Computed values

| Crystal | System | Functional | Remark | Isotropic ⁷⁵As hyperfine coupling a [MHz] | Axial ⁷⁵As hyperfine coupling b (A∥ = a + 2b) [MHz] |
|---|---|---|---|---|---|
| zinc-blende gallium arsenide | V(As)-H(i) pair, charge -1, spin 1/2, about C1 symmetry, nucleus: As with 4 Ga at 2.44 to 2.49 Å, 2.49 Å from the atom with the most spin | DFT-HSE06 | this charge is never the stable one; the isotropic part lacks core polarization; in a test radical the isotropic part was over 25% off the all-electron value | 168 | 23.8 |